With GGA-PBEsol, we obtain for a single Mo adatom on Pt(111) with a quarter monolayer of I (remark: functionals disagree on its spin; the added element's arrangement is assumed) a d_min(adatom–Pt) at the lowest-energy adsorption site of 2.33 Å, a vertical distance above the outermost atom of the clean surface, at the minimum-energy site of -0.38 Å, a Bader charge at the most stable site of 1.07 e and an abs(m_s) of the adatom from Hirshfeld partitioning, lowest-energy adsorption site of 0.00 μ_B.